Calculated properties

Ba2AlGa3O8 (P1) by DFT-HSE06 (remark: doubtful: the cell and its end members may not have kept one structure) => mixing energy relative to BaAl2O4 and BaGa2O4 in the C2 structure 3.781 meV per atom